DFT results

cubic iridium(111) on rhombohedral AgScO$_{2}$(01-12) by r2SCAN+rVV10 with HSE06 band edges (remark: this method failed a lab check: a barrier's change between two metals on one substrate) → n-type SBH 1.74 eV, p-type SBH 1.78 eV
wurtzite-stannite copper cadmium germanium sulfide (Pmn2$_{1}$) by r2SCAN+rVV10 → enthalpy of formation -0.52 eV per atom
P63cm YInO3(10-10) on Fm-3m SrSe(100) by r2SCAN+rVV10 with HSE06 band edges → VBO (film relative to the substrate) -1.65 eV, CBO (film relative to the substrate) -1.02 eV
bilayer with MoSeTe on top of Bi$_{2}$Te$_{2}$S by r2SCAN+rVV10 (remark: unreliable, as it has next to no gap) → interlayer binding energy 15.6 meV/Å², interlayer distance d 3.77 angstrom, potential step due to the interface dipole -0.0696 eV